Formula & Case & Functional & Remark & Result \\
\hline
amorphous HfO$_2$ surface with an OH density of 6.7 nm⁻² & tetrakis(ethylmethylamido)hafnium adsorbed on a full inhibitor layer of ethanol (bound by EtOH + OH* → C2H5O* + H2O; 5.9 per nm²), slab cell with a surface area of 1.19 nm² & transition-state theory on rev-vdW-DF2//r2SCAN+rVV10 & not checked against measurements; crowded by its periodic images; one patch of a glass that a learned potential made; with estimated vibrations & log10 of the rate constant of molecular desorption in s⁻¹ (150 °C) 11.8 \\
hydroxylated ($\bar{1}$11) surface of monoclinic ZrO$_2$, with 4.5 bridging OH groups per nm² & HfCl4 adsorbed on a full inhibitor layer of acetylacetone (enol) (bound by Hacac + OH* → C5H7O2* + H2O; 3.0 per nm²), less one molecule per cell,, slab cell with a surface area of 1.33 nm² & transition-state theory on optB88-vdW//r2SCAN+rVV10 & not checked against measurements; the reference layer relaxed to a lower form; with estimated vibrations & log10 of the rate constant of molecular desorption in s⁻¹ (150 °C) -4.3; log10 of the rate constant of molecular desorption in s⁻¹ (250 °C) 0.2; log10 of the rate constant of molecular desorption in s⁻¹ (350 °C) 3.2 \\
β-Si3N4(0001) with 6.0 OH and 6.0 NH per nm², carrying the product of Ru(chd)(CO)3 → Ru(chd)(CO)2* + CO & reaction Ru(chd)(CO)2* + H2 → RuH(CO)2(chd·H)* (and then RuC8H10O2 leaves to the gas), slab cell with a surface area of 1.50 nm² & ωB97M-V//r2SCAN+rVV10 & not checked against measurements; a higher saddle may lie on the way; a lower path may exist; an unconfirmed saddle; the adsorbed and transition states count from slightly different forms of the surface; the reference surface relaxed to a lower form; the saddle may be that of another motion; the slab has a lower form & activation barrier (from the adsorbed state) 0.84 eV; largest barrier from a minimum on the path itself 1.09 eV \\
amorphous SiO$_2$ surface with an OH density of 4.1 nm⁻² & reaction O-[C5H10F3Si]* + Ru(EtCp)2 → O-Ru(EtCp)* + [C5H10F3Si]EtCp (Ru(EtCp)2 = bis(ethylcyclopentadienyl)ruthenium) at a full inhibitor layer of (dimethylamino)dimethyl(3,3,3-trifluoropropyl)silane (bound by SiMe2(C2H4CF3)(NMe2) + H* → SiC5H10F3* + C2H7N; 2.1 per nm²), less one molecule per cell,, A = 1.45 nm², P = 10 Pa & transition-state theory on rev-vdW-DF2//r2SCAN+rVV10 & not checked against measurements; a higher saddle may lie on the way; an unconfirmed saddle; one patch of a glass that a learned potential made; the separated products may be too high; the slab has a lower form; with estimated vibrations & log10 of the net rate per site in s⁻¹, ignoring competing reactions (150 °C) -36.9; log10 of the net rate per site in s⁻¹, ignoring competing reactions (250 °C) -30.5; log10 of the net rate per site in s⁻¹, ignoring competing reactions (350 °C) -26.1 \\
clean Cu(111) surface & reaction C4H7O2* → C4H7O* + O* at a full inhibitor layer of butanoic acid (bound by nPrCOOH → C4H7O2* + ½ H2; 6.1 per nm²), slab cell with a surface area of 1.48 nm² & transition-state theory on rev-vdW-DF2//r2SCAN+rVV10 & r2SCAN+rVV10 missed its lab check on layers' densities and losses; faster ways of decomposing weren't searched; the product can fall back, so it assumes a further step that takes 1 s; the products may lie far above their lowest places; with estimated vibrations & log10 of the net rate per site in s⁻¹, ignoring competing reactions (150 °C) -21.1; log10 of the net rate per site in s⁻¹, ignoring competing reactions (250 °C) -17.1; log10 of the net rate per site in s⁻¹, ignoring competing reactions (350 °C) -14.4; log10 of the net rate per site in s⁻¹, ignoring competing reactions (450 °C) -12.5 \\
GaN(0001), with OH on three in four of the top Ga atoms and H2O on the rest & tetrakis(dimethylamido)hafnium adsorbed, 1.05 nm² cell & r2SCAN+rVV10 & not checked against measurements; a lower, reacted state exists; the polar slab has an unscreened field; the slab has a lower form & molecular adsorption energy (negative if bound) -1.10 eV \\
clean NiAl(110) & bis(ethylcyclopentadienyl)ruthenium adsorbed on a full inhibitor layer of butanethiol (bound by BuSH → C4H9S* + ½ H2; 6.5 per nm²), less one molecule per cell,, slab cell with a surface area of 0.92 nm² & optB88-vdW//r2SCAN+rVV10 & not checked against measurements; the reference layer relaxed to a lower form & molecular adsorption energy (negative if bound) -1.04 eV \\
amorphous MoO3 with 4.1 OH per nm² (a model of molybdenum's native oxide) & reaction Ru(PhEt)(Et-chd) → C16H21Ru* + H* (by C-H scission; Ru(PhEt)(Et-chd) = (1-ethyl-1,4-cyclohexadiene)(ethylbenzene)ruthenium), 1.46 nm² cell & rev-vdW-DF2//r2SCAN+rVV10 & not checked against measurements; one patch of a glass that a learned potential made & reaction energy (from the separated reactants to the adsorbed products) -1.17 eV \\
OH-covered Cu$_2$O(100) (5.6 bridging OH per nm²), a model for native Cu oxide & HfCl4 adsorbed on a full inhibitor layer of bis(dimethylamino)dimethylsilane (bound by SiMe2(NMe2)2 + H* → SiC4H12N* + C2H7N; 1.4 per nm²), less one molecule per cell,, slab cell with a surface area of 1.43 nm² & r2SCAN+rVV10 & - & shortest distance from the molecule's Cl to the surface's H 2.30 Å; height of the precursor's Hf above the undisturbed layer's top heavy atom -1.2 Å \\
TiN(111) capped by 1 ML O in the next-layer N positions, with one in three O bearing H & reaction Ru(cymene)(chd) → Ru(cymene)* + chd (with further changes of bonds; Ru(cymene)(chd) = (1,3-cyclohexadiene)(p-cymene)ruthenium), slab cell with a surface area of 0.93 nm² & rev-vdW-DF2//r2SCAN+rVV10 & r2SCAN+rVV10 missed its lab check on barriers; crowded by its periodic images; other bonds change too & activation barrier (from the adsorbed state) 1.92 eV; transition-state energy (relative to the separated reactants) 0.74 eV \\
hydroxylated hexagonal La$_2$O$_3$(0001) (10.0 OH/nm²) & reaction O-H* + MoCl5 → O-MoCl4* + HCl at a full inhibitor layer of aniline (bound by aniline + OH* → C6H6N* + H2O; 3.3 per nm²), A = 1.20 nm², P = 10 Pa & transition-state theory on HSE06-D3(BJ)//r2SCAN+rVV10 & not checked against measurements; a surface atom is drawn up, over an unknown barrier; from a constrained structure, not a true saddle; the adsorbed precursor is ionized, so this holds only at about one per cell; the reference layer relaxed to a lower form; the slab has a lower form; the surface has many forms, and lower ones may exist; the true top may be higher; with estimated vibrations & log10 of the rate constant of the reaction from the adsorbed state in s⁻¹ (400 °C) 4.9 \\
bare RuO2(110) & reaction HfCl4 → HfCl3* + Cl* at a full inhibitor layer of aniline (bound by aniline → C6H6N* + H*; 1.7 per nm²), 1.18 nm² cell & r2SCAN+rVV10 & not checked against measurements; an unconfirmed saddle; r2SCAN+rVV10's magnetism here may be an artefact; the inhibitors move aside, over an unknown barrier & transition-state energy (relative to the separated reactants) -2.68 eV; activation barrier (from the adsorbed state) 0.36 eV; shift of the transition-state energy by the inhibitor (inhibited less uninhibited surface, each at its best site) 0.48 eV \\
bare Mo(110) & reaction HfCp2Me2 → C12H15Hf* + H* (by C-H scission; HfCp2Me2 = bis(cyclopentadienyl)dimethylhafnium), 1.12 nm² cell & optB88-vdW//r2SCAN+rVV10 & not checked against measurements; other bonds change too & reaction energy (from the separated reactants to the adsorbed products) -3.19 eV \\
Ru(0001) + (2×2)-O_hcp at θ = 1/4 & reaction Hf(NMe2)4 → C8H23HfN4* + H* (by C-H scission, on the surface's metal atoms; Hf(NMe2)4 = tetrakis(dimethylamido)hafnium) at a full inhibitor layer of (dimethylamino)trimethylsilane (bound by SiMe3(NMe2) → SiC3H9* + C2H6N*; 1.1 per nm²), A = 1.76 nm², P = 10 Pa & transition-state theory on rev-vdW-DF2//r2SCAN+rVV10 & not checked against measurements; the inhibitors move aside, over an unknown barrier; with estimated vibrations & log10 of the rate constant of the reaction from the adsorbed state in s⁻¹ (250 °C) 0.8 \\
bare cubic TaN(100), distorted & tris(acetylacetonato)ruthenium adsorbed, 1.54 nm² cell & transition-state theory on r2SCAN+rVV10 & not checked against measurements; a structure isn't fully relaxed; crowded by its periodic images; the adsorbed molecule has a nearly broken bond; the ideal slab's distortion is peculiar to this cell & Arrhenius activation energy of molecular desorption (250 °C) 7.08 eV; log10 of the prefactor of molecular desorption in s⁻¹ (250 °C) 25.2; log10 of the rate constant of molecular desorption in s⁻¹ (150 °C) -59.2; log10 of the rate constant of molecular desorption in s⁻¹ (250 °C) -43.0; log10 of the rate constant of molecular desorption in s⁻¹ (350 °C) -32.1; log10 of the rate constant of molecular desorption in s⁻¹ (450 °C) -24.2 \\
Si(100)-(2×1), with one H on each dimer atom, carrying the product of Si-H* + Ru(tmm)(CO)3 → Si-Ru(CO)3(tmm·H)* & reaction Ru(CO)3(tmm·H)* + H2 → Ru(CO)2(tmm·H)(H2)* + CO, A = 1.18 nm², P = 10 Pa & transition-state theory on HSE06-D3(BJ)//r2SCAN+rVV10 & not checked against measurements; from a constrained structure, not a true saddle; the precursor's own reaction is doubtful; with estimated vibrations & log10 of the rate constant of the reaction from the adsorbed state in s⁻¹ (250 °C) -2.7 \\
amorphous Al$_2$O$_3$ surface with an OH density of 7.2 nm⁻² & reaction [C7H5O2]* + MoCl5 → Cl* + [C7H5O2]MoCl4* at a full inhibitor layer of benzoic acid (bound by PhCOOH + OH* → C7H5O2* + H2O; 4.5 per nm²), A = 1.11 nm², P = 10 Pa & transition-state theory on rev-vdW-DF2//r2SCAN+rVV10 & not checked against measurements; from a constrained structure, not a true saddle; one patch of a glass that a learned potential made; the slab has a lower form; with estimated vibrations & Arrhenius activation energy of the reaction from the adsorbed state (400 °C) 4.03 eV; log10 of the rate constant of the reaction from the adsorbed state in s⁻¹ (400 °C) -19.8; log10 of the reaction probability per collision (400 °C) -33.8 \\
bare Co(0001) & reaction RuCp2 → Ru(C5H5)* + C5H5* (RuCp2 = bis(cyclopentadienyl)ruthenium), 0.84 nm² cell & rev-vdW-DF2//r2SCAN+rVV10 & r2SCAN+rVV10 missed its lab check on barriers; a higher saddle may lie on the way; crowded by its periodic images & transition-state energy (relative to the separated reactants) -0.48 eV \\
AlN(0001) with θ(NH$_2$) = 0.75 and θ(NH$_3$) = 0.25 on top-layer Al, holding the chemisorbed fragment from N-H* + MoO$_2$Br$_2$ → N-MoO$_2$Br* + HBr & reaction MoO2Br* + H2 → MoHOBr(OH)*, A = 1.00 nm², P = 10 Pa & transition-state theory on rev-vdW-DF2//r2SCAN+rVV10 & not checked against measurements; the adsorbed and transition states count from slightly different forms of the surface; the polar slab has an unscreened field; the precursor's own reaction is doubtful; the product can fall back, so it assumes a further step that takes 1 s; the reference surface relaxed to a lower form; with estimated vibrations & log10 of the net rate per site in s⁻¹, ignoring competing reactions (150 °C) -21.1; log10 of the net rate per site in s⁻¹, ignoring competing reactions (250 °C) -19.0; log10 of the net rate per site in s⁻¹, ignoring competing reactions (350 °C) -17.6; log10 of the net rate per site in s⁻¹, ignoring competing reactions (450 °C) -16.6 \\
hydroxylated rutile SnO2(110), with 4.7 terminal OH and 4.7 bridging OH per nm² & reaction O-[C3H9Si]* + MoO2Cl2 → O-MoOCl2(O[C3H9Si])* at a full inhibitor layer of (dimethylamino)trimethylsilane (bound by SiMe3(NMe2) + H* → SiC3H9* + C2H7N; 2.3 per nm²), less one molecule per cell,, 1.29 nm² cell, gas at 10 Pa & transition-state theory on optB88-vdW//r2SCAN+rVV10 & not checked against measurements; a structure isn't fully relaxed; from a constrained structure, not a true saddle; sensitive to the slab's thickness; the product can fall back, so it assumes a further step that takes 1 s; with estimated vibrations & log10 of the net rate per site in s⁻¹, ignoring competing reactions (250 °C) -9.4; log10 of the net rate per site in s⁻¹, ignoring competing reactions (400 °C) -8.2; log10 of the net rate per site in s⁻¹, ignoring competing reactions (550 °C) -9.1 \\
clean W(110) surface & reaction C4H9S* → C4H8 + SH* at a full inhibitor layer of butanethiol (bound by BuSH → C4H9S* + ½ H2; 6.1 per nm²), slab cell with a surface area of 1.48 nm² & transition-state theory on optB88-vdW//r2SCAN+rVV10 & r2SCAN+rVV10 missed its lab check on layers' densities and losses; with estimated vibrations & log10 of the rate constant of the forward reaction in s⁻¹ (250 °C) -3.3 \\
wurtzite-structure (B4) CoO(0001) with 5.7 bridging OH per nm², standing in for the native oxide of cobalt & bis(ethylcyclopentadienyl)ruthenium adsorbed on a full inhibitor layer of 3-hexyne (bound by hexyne + H* → C6H11*; 2.8 per nm²), less one molecule per cell,, slab cell with a surface area of 1.40 nm² & r2SCAN+rVV10 & - & shortest distance from the molecule's C to the surface's H 2.22 Å; height of the precursor's Ru above the undisturbed layer's top heavy atom 0.6 Å; net Bader charge of the adsorbed molecule 0.03 e \\
Si0.5Ge0.5(100)-(2×1), with one H on each dimer atom & SiCl4 adsorbed, 1.22 nm² cell & rev-vdW-DF2//r2SCAN+rVV10 & not checked against measurements; one random arrangement of the alloy & molecular adsorption energy (negative if bound) -0.30 eV \\
Ge(100)-(2×1), with one H on each dimer atom & reaction Ge-H* + Si2H6 → Ge-SiH3* + SiH4, 1.28 nm² cell & r2SCAN+rVV10 & other bonds change too & length of the new Si-Ge bond in the product 2.37 Å \\
amorphous TiO$_2$ with 4.1 OH per square nanometre, following O-H* + MoOCl$_4$ → O-MoOCl$_3$* + HCl & reaction MoOCl3* + H2 → MoHOCl2* + HCl, slab cell with a surface area of 1.46 nm² & r2SCAN+rVV10 & not checked against measurements; an unconfirmed saddle; one patch of a glass that a learned potential made & activation barrier (from the adsorbed state) 0.75 eV; transition-state energy (relative to the separated reactants) 0.68 eV \\